{"formula": "bilayer of SnSSe (S-Sn-Se from the bottom) in AbC BcA stacking", "case": "sites lettered from the bottom, anions in capitals", "xc": "optB86b-vdW", "remark": "not checked against measurements", "electrostatic potential of the top vacuum region relative to the bottom one [mV]": 612.7, "rigid-layer shear mode frequency [cm⁻¹]": 14.0, "wavenumber of the rigid-layer breathing mode [cm⁻¹]": 28.3}
{"formula": "bilayer of α-In2Se3-type Al2Se3 (fourfold side down) in AbBcA BaAcB stacking", "case": "sites lettered from the bottom, anions in capitals", "xc": "optB86b-vdW", "remark": "not checked against measurements; rough, as the gap is nearly or fully closed", "electrostatic potential of the top vacuum region relative to the bottom one [mV]": -3326.8, "rigid-layer shear mode frequency [cm⁻¹]": 13.5, "wavenumber of the rigid-layer breathing mode [cm⁻¹]": 26.2}
{"formula": "bilayer of H-WSTe (S-W-Te from the bottom) in AbA BcB stacking", "case": "sites lettered from the bottom, anions in capitals", "xc": "optB86b-vdW", "remark": "not checked against measurements; rough, as the gap is nearly or fully closed", "electrostatic potential of the top vacuum region relative to the bottom one [mV]": 2542.3, "rigid-layer shear mode frequency [cm⁻¹]": 16.7, "wavenumber of the rigid-layer breathing mode [cm⁻¹]": 25.8}
{"formula": "ZrSSe (Se-Zr-S from the bottom) on HfSe₂ bilayer in AbC AbC stacking", "case": "sites lettered from the bottom, anions in capitals, strained to a common lattice", "xc": "optB86b-vdW", "remark": "not checked against measurements", "electrostatic potential of the top vacuum region relative to the bottom one [mV]": -13.4, "rigid-layer shear mode frequency [cm⁻¹]": 18.2, "wavenumber of the rigid-layer breathing mode [cm⁻¹]": 32.7}
{"formula": "a bilayer of GaSe-type Ga2SSe (Se-Ga-Ga-S from the bottom) on GaSe-type Ga2SSe (S-Ga-Ga-Se from the bottom) in AbbA BccB stacking", "case": "sites lettered from the bottom, anions in capitals", "xc": "optB86b-vdW", "remark": "not checked against measurements", "electrostatic potential of the top vacuum region relative to the bottom one [mV]": -23.6, "rigid-layer shear mode frequency [cm⁻¹]": 14.0, "wavenumber of the rigid-layer breathing mode [cm⁻¹]": 27.0, "site-averaged interlayer electrostatic potential difference φ_upper − φ_lower [mV]": -23.2}
{"formula": "a bilayer of GaSe-type GaInSe2 (Se-Ga-In-Se from the bottom) on ZrSe2 midway between AbC AccA and AbC BaaB stacking", "case": "sites lettered from the bottom, anions in capitals, strained to a common lattice", "xc": "rev-vdW-DF2", "remark": "not checked against measurements", "electrostatic potential of the top vacuum region relative to the bottom one [mV]": -210.6}
{"formula": "parallel heterobilayer of MgBr₂ on ZrSe₂ with AbC BcA stacking", "case": "sites lettered from the bottom, anions in capitals, strained to a common lattice", "xc": "rev-vdW-DF2", "remark": "not checked against measurements", "electrostatic potential of the top vacuum region relative to the bottom one [mV]": 87.1, "rigid-layer shear mode frequency [cm⁻¹]": 12.0, "wavenumber of the rigid-layer breathing mode [cm⁻¹]": 31.0}